[PBE0-D3(BJ) on r2SCAN+rVV10 geometries] amorphous InGaZnO4, reaction In-O + H2O → In-OH + H-O of one molecule with one In-O bond, at one 2.12 Å bond picked for a low transition state, with the attacked In bonded to 6 O, and the leaving O to 1 Zn and 2 In at angles of 116° and 138° to the bond (remark: barely checked against measurements; a learned potential made the glass; other bonds change too; probably about 0.2 eV too low, to judge by coupled cluster on molecules; the search is unsure in glasses with a metal; includes the molecule's move from another atom, where it may react more easily; the attacked bond doesn't fully break): barrier height from the molecule's lowest-energy configuration adjacent to the bond = 0.13 eV